DFT results

| compound | symmetry | method | result |
|---|---|---|---|
| tetragonal Al2AsP | I-42d | hybrid DFT (HSE06) | calculated electronic band gap 2.15 eV |
| Cs2NaWBr6 | Fm-3m | r²SCAN+U | magnetic moment 0.00 μB per atom |